First-principles data

- Cd6S3Se2Te in Cm: DFT (PBEsol) V/N 27.4 Å³ per atom